Computed values

BaSe (space group R3m, No. 160) by GLLB-SC -> calculated Eg (direct) 4.431 eV [expt.: BaSe (phase not stated): smallest direct gap 3.66 eV (2 K, at X)]